According to r2SCAN, the (110) face of NiCuAl (space group I4mm, No. 107) (t_film = 12.3 Å) (remark: doubtful: it includes the strain energy of another functional's geometry) has a surface energy of 1.60 J/m2.
At the rSCAN level, a V_Rh (q = 0) center in dirhodium phosphide (space group Fm-3m, No. 225) (24-atom supercell) shows a density of states within about 0.4 eV of the Fermi level of 0.340 states/eV per atom.
At the revTPSS level, the (100) face of barium zinc oxysulfide (space group Cmcm, No. 63) (t_film = 5.9 Å) shows a calculated smallest direct gap of 2.261 eV.
At the WC level, the (11-20) surface of HgCdSTe (space group P3m1) (8.7 Å film) shows an ionization energy of 5.30 eV.